Calculated properties

| Crystal | Space group | Case | Theory | Remark | Strain perpendicular to the (0001) plane [%] |
|---|---|---|---|---|---|
| NaAgClBr | R3m | +1.5% (0001) biaxial strain | DFT-PBEsol | - | -1.935 |
| Ga7P4As3 | R3 | +1% biaxial strain in the (0001) plane | DFT-PBEsol | - | -0.453 |
| ZrRuN2 | R-3m | +1% (0001) biaxial strain | DFT-PBE | - | -0.777 |
| ordered AlP0.5As0.5 | R3m | +1% (0001) biaxial strain | DFT-PBEsol | - | -0.541 |
| La5Pb3 | P6_3/mcm | +2.4% (0001) biaxial strain | DFT-r2SCAN | - | -2.067 |
| TaZn2 | P6_3/mmc | +2% (0001) biaxial strain | DFT-PBE | - | -1.221 |
| Ti3Co3Ge2Si | P-62m | -0.5% biaxial strain in the (0001) plane | DFT-PBE | - | 0.551 |
| CoNi5O6 | P-3m1 | +1.2% biaxial strain in the (0001) plane | DFT-PBEsol | - | -1.553 |
| Ni2Cu3Al2 | R3m | -2% (0001) biaxial strain | DFT-PBEsol | doubtful | 1.337 |
| Cu3Se2Te | P3m1 | +2% (0001) biaxial strain | DFT-PBEsol | doubtful | -1.152 |
| GeSi4C4Sn | R3m | -0.8% biaxial strain in the (0001) plane | DFT-PBE | - | 0.341 |
| GaAlPAs | P3m1 | -1% (0001) biaxial strain | DFT-PBEsol | - | 0.464 |
| Fe3PtNi3 | R3m | -1.2% (0001) biaxial strain | DFT-PBE | - | 0.858 |
| Fe2O3 | R-3c | +3% biaxial strain in the (0001) plane | DFT-PBEsol | - | -3.481 |
| CdZn3S3Se | R3m | +1% (0001) biaxial strain | DFT-PBEsol | - | -0.737 |
| Ga3AlO6 | R3 | +1.5% biaxial strain in the (0001) plane | DFT-PBE | - | -0.943 |
| Zr3CN | R-3 | -2% (0001) biaxial strain | DFT-PBEsol | - | 1.440 |
| In2Ga3YN6 | P3m1 | +0.75% biaxial strain in the (0001) plane | DFT-PBEsol | - | -0.513 |
| 4H-silver | - | +2.4% (0001) biaxial strain | DFT-PBEsol | - | -1.909 |
| WMoS2Se2 | P3m1 | +2% (0001) biaxial strain | PBE+D3(BJ) | - | -0.709 |
| Cs2Pb2Br3Cl3 | R-3m | +2% (0001) biaxial strain | DFT-PBEsol | - | -2.708 |
| aluminum selenide (Al2Se3) | R3 | +2.25% (0001) biaxial strain | DFT-r2SCAN | - | -1.097 |
| Ta2NbW2C5 | R-3m | -1.5% biaxial strain in the (0001) plane | DFT-PBEsol | - | 1.196 |
| SnGe3 | R3m | +1% biaxial strain in the (0001) plane | DFT-PBEsol | - | -0.465 |
| MgFeO3 | R-3 | +2% (0001) biaxial strain | DFT-PBE | - | -1.526 |
| ordered AlAs0.5Sb0.5 | P3m1 | -2% (0001) biaxial strain | DFT-PBEsol | - | 1.014 |
| SnGe7Si4 | P3m1 | +1% (0001) biaxial strain | DFT-PBEsol | - | -0.395 |
| LaYAlGaO6 | R3 | +1.5% (0001) biaxial strain | DFT-PBE | - | -0.839 |
| ordered In0.5Ga0.5Bi | R3m | -0.8% (0001) biaxial strain | DFT (LDA) | - | 0.584 |
| Mg2Cd4ZnS7 | R-3m | +2% biaxial strain in the (0001) plane | DFT-PBE | - | -1.458 |
| Ca2SiCO6 | R32 | +2.4% (0001) biaxial strain | DFT-PBE | - | -2.570 |
| ordered Ge0.4Si0.6C | P3m1 | +1.5% (0001) biaxial strain | DFT-PBE | - | -0.294 |